Simulation summary

Task: estimate the mBJ result for tetragonal BeCaO2 [I-42d, no. 122].
Answer: average electron effective mass 2.57 mₑ